V4W3 (I4/mmm), (001) slab, 10.6 Å thick by r2SCAN+SOC (remark: doubtful: it includes the strain energy of another functional's geometry) => surface energy γ 4.01 J/m²